{"compound": "amorphous 1:3:2 indium-gallium-zinc oxide", "system": "O atom (bonded to 1 Ga and 3 Zn; 3.68 Å from the defect) at interstitial H (charge -1; as a hydroxyl; nearest metals Zn at 2.3 Å, Zn at 2.4 Å, Ga at 2.6 Å, In at 2.6 Å and In at 3.0 Å)", "method": "r2SCAN", "remark": "not checked against measurements; a learned potential made the glass; metals trap two of the electrons, and in HSE06 such forms are almost never as stable as charge +1; without the cell's charged background, about 0.2 eV higher per unit of positive charge; with the core hole its sign may differ", "initial-state O 1s binding energy relative to the average for oxygen in the defect-free film [eV]": 0.16, "initial-state O 1s core-level shift (CLS) from the same atom's binding energy in the pristine structure [eV]": 0.27}
{"compound": "amorphous 1:1:2 indium-gallium-zinc oxide", "system": "O atom (bonded to 2 In and 2 Zn; 3.10 Å from the defect) at an O vacancy holding two H (charge +2; as one H on metal and a hydroxyl; the missing O was bonded to 2 In and 2 Zn; nearest metals Zn at 1.9 Å, In at 2.2 Å, In at 2.5 Å, Zn at 2.6 Å and Ga at 3.3 Å)", "method": "r2SCAN", "remark": "not checked against measurements; a learned potential made the glass; without the cell's charged background, about 0.2 eV higher per unit of positive charge; with the core hole its sign may differ", "initial-state O 1s binding energy relative to the average for oxygen in the defect-free film [eV]": 0.01, "initial-state O 1s core-level shift (CLS) from the same atom's binding energy in the pristine structure [eV]": 0.05}
{"compound": "amorphous 4:2:3 indium-gallium-zinc oxide", "system": "O atom (bonded to 2 Ga and 1 Zn; 2.80 Å from the defect) at interstitial H (charge -1; as H on metal; nearest metals Zn at 1.6 Å, In at 2.0 Å, Zn at 2.7 Å, Zn at 2.8 Å and Zn at 3.1 Å)", "method": "r2SCAN", "remark": "not checked against measurements; a learned potential made the glass; usually not the lowest form at this charge; includes a lasting rearrangement of the glass; without the cell's charged background, about 0.2 eV higher per unit of positive charge; with the core hole its sign may differ", "initial-state O 1s binding energy relative to the average for oxygen in the defect-free film [eV]": 0.13, "initial-state O 1s core-level shift (CLS) from the same atom's binding energy in the pristine structure [eV]": 0.08}
{"compound": "amorphous indium gallium oxide with an atomic In:Ga ratio of 1:5", "system": "O atom (of a hydroxyl; neighbours Ga at 1.84 Å (which has 4 O), In at 2.10 Å (6 O); H at 0.987 Å; 0.99 Å from the defect) at interstitial H (charge -1; as a hydroxyl; nearest metals Ga at 2.2 Å, In at 2.6 Å, Ga at 2.8 Å, Ga at 2.8 Å and Ga at 3.1 Å)", "method": "r2SCAN", "remark": "not checked against measurements; a learned potential made the glass; metals trap two of the electrons, and in HSE06 such forms are almost never as stable as charge +1; includes a lasting rearrangement of the glass; without the cell's charged background, about 0.2 eV higher per unit of positive charge; with the core hole its sign may differ", "initial-state O 1s binding energy relative to the average for oxygen in the defect-free film [eV]": -0.13, "initial-state O 1s core-level shift (CLS) from the same atom's binding energy in the pristine structure [eV]": 0.27}
{"compound": "low-density a-InGaZnO₄ (ρ = 5.24 g/cm³)", "system": "O atom (bonded to 1 In and 2 Zn; to 2 In and 1 Zn without the defect; 2.63 Å from the defect) at an O vacancy with one H 2.3 Å away (charge +1; as H on metal; the missing O was bonded to 1 In, 1 Ga and 1 Zn; the metals nearest to the vacant site are In at 2.1 Å, Zn at 2.4 Å, Ga at 3.3 Å, In at 3.5 Å and Zn at 3.7 Å)", "method": "r2SCAN", "remark": "not checked against measurements; a learned potential made the glass; includes a lasting rearrangement of the glass; without the cell's charged background, about 0.2 eV higher per unit of positive charge; with the core hole its sign may differ", "initial-state O 1s binding energy relative to the average for oxygen in the defect-free film [eV]": -0.05, "initial-state O 1s core-level shift (CLS) from the same atom's binding energy in the pristine structure [eV]": -0.33}
{"compound": "amorphous 1:3:6 indium-gallium-zinc oxide", "system": "O atom (bonded to 2 Ga and 1 Zn; 3.20 Å from the defect) at an O vacancy (charge 0; the missing O was bonded to 4 Zn; nearest metals Zn at 1.6 Å, Zn at 1.8 Å, Zn at 1.8 Å, Zn at 2.9 Å and Zn at 3.1 Å)", "method": "r2SCAN", "remark": "not checked against measurements; a learned potential made the glass; with the core hole its sign may differ", "initial-state O 1s binding energy relative to the average for oxygen in the defect-free film [eV]": 0.17, "initial-state O 1s core-level shift (CLS) from the same atom's binding energy in the pristine structure [eV]": -0.10}
{"compound": "amorphous indium gallium oxide with an atomic In:Ga ratio of 2:1", "system": "O atom (bonded to 4 In; to 4 In and 1 Ga without the defect; 3.95 Å from the defect) at interstitial H (charge -1; as a hydroxyl; nearest metals In at 2.4 Å, In at 2.5 Å, In at 2.5 Å, In at 2.6 Å and Ga at 3.0 Å)", "method": "r2SCAN", "remark": "not checked against measurements; a learned potential made the glass; metals trap two of the electrons, and in HSE06 such forms are almost never as stable as charge +1; includes a lasting rearrangement of the glass; without the cell's charged background, about 0.2 eV higher per unit of positive charge; with the core hole its sign may differ", "initial-state O 1s binding energy relative to the average for oxygen in the defect-free film [eV]": -0.37, "initial-state O 1s core-level shift (CLS) from the same atom's binding energy in the pristine structure [eV]": 0.06}
{"compound": "amorphous 2:1:3 indium-gallium-zinc oxide", "system": "O atom (bonded to 4 In; 2.95 Å from the defect) at an O vacancy (charge 0; the missing O was bonded to 2 In and 2 Zn; nearest metals In at 1.3 Å, Zn at 2.1 Å, In at 2.4 Å, Zn at 3.1 Å and Zn at 3.1 Å)", "method": "r2SCAN", "remark": "not checked against measurements; a learned potential made the glass; with the core hole its sign may differ", "initial-state O 1s binding energy relative to the average for oxygen in the defect-free film [eV]": 0.23, "initial-state O 1s core-level shift (CLS) from the same atom's binding energy in the pristine structure [eV]": 0.07}
{"compound": "amorphous 1:4:1 indium-gallium-zinc oxide", "system": "O atom (bonded to 3 Ga; 3.19 Å from the defect) at an O vacancy holding one H (charge +1; as H on metal; the missing O was bonded to 1 In, 1 Ga and 1 Zn; nearest metals Ga at 1.9 Å, In at 2.2 Å, Zn at 2.2 Å, Ga at 3.4 Å and Ga at 3.6 Å)", "method": "r2SCAN", "remark": "not checked against measurements; a learned potential made the glass; without the cell's charged background, about 0.2 eV higher per unit of positive charge; with the core hole its sign may differ", "initial-state O 1s binding energy relative to the average for oxygen in the defect-free film [eV]": 0.00, "initial-state O 1s core-level shift (CLS) from the same atom's binding energy in the pristine structure [eV]": 0.01}
{"compound": "amorphous 2:3:1 indium-gallium-zinc oxide", "system": "O atom (bonded to 2 In and 1 Ga; 2.76 Å from the defect) at an O vacancy holding one H (charge +1; as H on metal; the missing O was bonded to 2 In and 2 Ga; nearest metals In at 2.1 Å, Ga at 2.2 Å, Ga at 2.4 Å, In at 2.5 Å and Zn at 2.9 Å)", "method": "r2SCAN", "remark": "not checked against measurements; a learned potential made the glass; without the cell's charged background, about 0.2 eV higher per unit of positive charge; with the core hole its sign may differ", "initial-state O 1s binding energy relative to the average for oxygen in the defect-free film [eV]": -0.53, "initial-state O 1s core-level shift (CLS) from the same atom's binding energy in the pristine structure [eV]": 0.00}
{"compound": "amorphous indium gallium oxide with an atomic In:Ga ratio of 1:1", "system": "O atom (bonded to 3 Ga; 2.71 Å from the defect) at an O vacancy with one H 3.2 Å away (charge -1; as H on metal; the missing O was bonded to 1 In and 2 Ga; the metals nearest to the vacant site are In at 1.7 Å, Ga at 1.7 Å, Ga at 2.2 Å, Ga at 2.6 Å and Ga at 3.5 Å)", "method": "r2SCAN", "remark": "not checked against measurements; a learned potential made the glass; metals trap two of the electrons, and in HSE06 such forms are almost never as stable as charge +1; includes a lasting rearrangement of the glass; without the cell's charged background, about 0.2 eV higher per unit of positive charge; with the core hole its sign may differ", "initial-state O 1s binding energy relative to the average for oxygen in the defect-free film [eV]": 0.08, "initial-state O 1s core-level shift (CLS) from the same atom's binding energy in the pristine structure [eV]": 0.24}
{"compound": "amorphous gallium zinc oxide with an atomic Ga:Zn ratio of 5:1", "system": "O atom (bonded to 2 Ga and 1 Zn; 3.20 Å from the defect) (the higher in shift of 2 such) at an O vacancy (charge 0; the missing O was bonded to 2 Ga and 1 Zn; nearest metals Zn at 1.6 Å, Ga at 1.7 Å, Ga at 1.7 Å, Ga at 3.2 Å and Ga at 3.7 Å)", "method": "r2SCAN", "remark": "not checked against measurements; a learned potential made the glass; with the core hole its sign may differ", "initial-state O 1s binding energy relative to the average for oxygen in the defect-free film [eV]": -0.13, "initial-state O 1s core-level shift (CLS) from the same atom's binding energy in the pristine structure [eV]": 0.19}
{"compound": "amorphous gallium zinc oxide with an atomic Ga:Zn ratio of 1:2", "system": "O atom (bonded to 2 Ga and 1 Zn; 3.01 Å from the defect) at interstitial H (charge -1; as H on metal; nearest metals Zn at 1.6 Å, Zn at 1.8 Å, Ga at 3.2 Å, Ga at 3.4 Å and Zn at 3.5 Å)", "method": "r2SCAN", "remark": "not checked against measurements; a learned potential made the glass; usually not the lowest form at this charge; includes a lasting rearrangement of the glass; without the cell's charged background, about 0.2 eV higher per unit of positive charge; with the core hole its sign may differ", "initial-state O 1s binding energy relative to the average for oxygen in the defect-free film [eV]": 0.02, "initial-state O 1s core-level shift (CLS) from the same atom's binding energy in the pristine structure [eV]": -0.01}
{"compound": "amorphous 4:1:1 indium-gallium-zinc oxide", "system": "O atom (bonded to 1 In, 1 Ga and 2 Zn; 2.89 Å from the defect) at an O vacancy with one H 3.2 Å away (charge -1; as H on metal; the missing O was bonded to 2 In, 1 Ga and 1 Zn; the metals nearest to the vacant site are Ga at 1.5 Å, In at 1.9 Å, In at 2.1 Å, Ga at 3.7 Å and In at 3.8 Å)", "method": "r2SCAN", "remark": "not checked against measurements; a learned potential made the glass; it may ionize in a larger cell; metals trap two of the electrons, and in HSE06 such forms are almost never as stable as charge +1; includes a lasting rearrangement of the glass; without the cell's charged background, about 0.2 eV higher per unit of positive charge; with the core hole its sign may differ", "initial-state O 1s binding energy relative to the average for oxygen in the defect-free film [eV]": 0.07, "initial-state O 1s core-level shift (CLS) from the same atom's binding energy in the pristine structure [eV]": -0.20}
{"compound": "amorphous indium zinc oxide with an atomic In:Zn ratio of 2:1", "system": "O atom (bonded to 3 In and 1 Zn; 3.99 Å from the defect) at interstitial H (charge -1; as H on metal; nearest metals In at 1.9 Å, In at 2.0 Å, In at 2.2 Å, In at 3.0 Å and Zn at 3.3 Å)", "method": "r2SCAN", "remark": "not checked against measurements; a learned potential made the glass; usually not the lowest form at this charge; includes a lasting rearrangement of the glass; without the cell's charged background, about 0.2 eV higher per unit of positive charge; with the core hole its sign may differ", "initial-state O 1s binding energy relative to the average for oxygen in the defect-free film [eV]": -0.36, "initial-state O 1s core-level shift (CLS) from the same atom's binding energy in the pristine structure [eV]": 0.14}
{"compound": "amorphous gallium zinc oxide with an atomic Ga:Zn ratio of 2:1", "system": "O atom (bonded to 2 Ga and 2 Zn; 2.87 Å from the defect) at an O vacancy (charge +2; the missing O was bonded to 3 Ga; nearest metals Ga at 2.3 Å, Ga at 2.4 Å, Ga at 2.7 Å, Zn at 2.9 Å and Ga at 3.1 Å)", "method": "r2SCAN", "remark": "not checked against measurements; a learned potential made the glass; includes a lasting rearrangement of the glass; without the cell's charged background, about 0.2 eV higher per unit of positive charge; with the core hole its sign may differ", "initial-state O 1s binding energy relative to the average for oxygen in the defect-free film [eV]": 0.43, "initial-state O 1s core-level shift (CLS) from the same atom's binding energy in the pristine structure [eV]": 0.16}
{"compound": "amorphous indium zinc oxide with an atomic In:Zn ratio of 1:5", "system": "O atom (bonded to 3 Zn; 2.81 Å from the defect) at an O vacancy holding one H (charge +1; as H on metal; the missing O was bonded to 4 Zn; nearest metals Zn at 1.9 Å, Zn at 2.0 Å, Zn at 2.1 Å, Zn at 2.1 Å and Zn at 3.5 Å)", "method": "r2SCAN", "remark": "not checked against measurements; a learned potential made the glass; without the cell's charged background, about 0.2 eV higher per unit of positive charge; with the core hole its sign may differ", "initial-state O 1s binding energy relative to the average for oxygen in the defect-free film [eV]": -0.15, "initial-state O 1s core-level shift (CLS) from the same atom's binding energy in the pristine structure [eV]": 0.33}
{"compound": "amorphous indium zinc oxide with an atomic In:Zn ratio of 5:1", "system": "O atom (bonded to 4 In; 3.42 Å from the defect) at an O vacancy (charge +2; the missing O was bonded to 4 In; nearest metals In at 1.8 Å, In at 2.4 Å, In at 2.9 Å, In at 3.0 Å and Zn at 3.2 Å)", "method": "r2SCAN", "remark": "not checked against measurements; a learned potential made the glass; without the cell's charged background, about 0.2 eV higher per unit of positive charge; with the core hole its sign may differ", "initial-state O 1s binding energy relative to the average for oxygen in the defect-free film [eV]": 0.07, "initial-state O 1s core-level shift (CLS) from the same atom's binding energy in the pristine structure [eV]": -0.28}
{"compound": "In₂O₃ with an amorphous structure", "system": "O atom (neighbours In at 2.04 Å (which has 4 O), In at 2.07 Å (5 O), In at 2.13 Å (5 O); 2.83 Å from the defect) at an O vacancy (charge +2; the missing O was bonded to 3 In; nearest metals In at 2.3 Å, In at 2.4 Å, In at 3.3 Å, In at 3.4 Å and In at 4.0 Å)", "method": "r2SCAN", "remark": "not checked against measurements; a learned potential made the glass; includes a lasting rearrangement of the glass; without the cell's charged background, about 0.2 eV higher per unit of positive charge; with the core hole its sign may differ", "initial-state O 1s binding energy relative to the average for oxygen in the defect-free film [eV]": 0.52, "initial-state O 1s core-level shift (CLS) from the same atom's binding energy in the pristine structure [eV]": 0.75}
{"compound": "amorphous indium gallium oxide with an atomic In:Ga ratio of 1:2", "system": "O atom (neighbours Ga at 1.85 Å (which has 5 O), Ga at 1.91 Å (3 O), In at 2.12 Å (6 O); 2.61 Å from the defect) at an O vacancy holding one H (charge -1; as H on metal; the missing O was bonded to 2 Ga; nearest metals Ga at 1.4 Å, Ga at 1.7 Å, Ga at 2.6 Å, In at 2.9 Å and In at 3.5 Å)", "method": "r2SCAN", "remark": "not checked against measurements; a learned potential made the glass; metals trap two of the electrons, and in HSE06 such forms are almost never as stable as charge +1; without the cell's charged background, about 0.2 eV higher per unit of positive charge; with the core hole its sign may differ", "initial-state O 1s binding energy relative to the average for oxygen in the defect-free film [eV]": -0.33, "initial-state O 1s core-level shift (CLS) from the same atom's binding energy in the pristine structure [eV]": -0.34}
{"compound": "amorphous 3:1:1 indium-gallium-zinc oxide", "system": "O atom (bonded to 3 In; 2.11 Å from the defect) at interstitial H (charge +1; as a hydroxyl; nearest metals Zn at 2.4 Å, In at 2.6 Å, In at 2.7 Å, In at 2.8 Å and In at 3.4 Å)", "method": "r2SCAN", "remark": "not checked against measurements; a learned potential made the glass; without the cell's charged background, about 0.2 eV higher per unit of positive charge; with the core hole its sign may differ", "initial-state O 1s binding energy relative to the average for oxygen in the defect-free film [eV]": -0.44, "initial-state O 1s core-level shift (CLS) from the same atom's binding energy in the pristine structure [eV]": 0.11}
{"compound": "amorphous In-Ga oxide (In:Ga = 3:1)", "system": "O atom (neighbours In at 2.06 Å (which has 5 O), In at 2.14 Å (5 O), In at 2.36 Å (6 O), In at 2.42 Å (6 O); 3.62 Å from the defect) at an O vacancy (charge +2; the missing O was bonded to 4 In; nearest metals In at 2.1 Å, In at 2.2 Å, In at 2.4 Å, In at 2.6 Å and In at 3.5 Å)", "method": "r2SCAN", "remark": "not checked against measurements; a learned potential made the glass; the structure isn't a minimum in HSE06; without the cell's charged background, about 0.2 eV higher per unit of positive charge; with the core hole its sign may differ", "initial-state O 1s binding energy relative to the average for oxygen in the defect-free film [eV]": 0.40, "initial-state O 1s core-level shift (CLS) from the same atom's binding energy in the pristine structure [eV]": 0.50}
{"compound": "amorphous indium zinc oxide with an atomic In:Zn ratio of 1:1", "system": "O atom (bonded to 1 In and 3 Zn; 3.20 Å from the defect) at an O vacancy with one H 3.4 Å away (charge -1; as H on metal; the missing O was bonded to 3 In and 1 Zn; the metals nearest to the vacant site are Zn at 1.6 Å, In at 1.9 Å, In at 1.9 Å, In at 2.8 Å and In at 3.4 Å)", "method": "r2SCAN", "remark": "not checked against measurements; a learned potential made the glass; it may ionize in a larger cell; metals trap two of the electrons, and in HSE06 such forms are almost never as stable as charge +1; without the cell's charged background, about 0.2 eV higher per unit of positive charge; with the core hole its sign may differ", "initial-state O 1s binding energy relative to the average for oxygen in the defect-free film [eV]": -0.07, "initial-state O 1s core-level shift (CLS) from the same atom's binding energy in the pristine structure [eV]": -0.13}
{"compound": "amorphous gallium zinc oxide with an atomic Ga:Zn ratio of 1:5", "system": "O atom (bonded to 4 Zn; 2.85 Å from the defect) at an O vacancy holding one H (charge +1; as H on metal; the missing O was bonded to 5 Zn; nearest metals Zn at 2.1 Å, Zn at 2.1 Å, Zn at 2.4 Å, Zn at 2.4 Å and Zn at 2.8 Å)", "method": "r2SCAN", "remark": "not checked against measurements; a learned potential made the glass; without the cell's charged background, about 0.2 eV higher per unit of positive charge; with the core hole its sign may differ", "initial-state O 1s binding energy relative to the average for oxygen in the defect-free film [eV]": 0.53, "initial-state O 1s core-level shift (CLS) from the same atom's binding energy in the pristine structure [eV]": 0.36}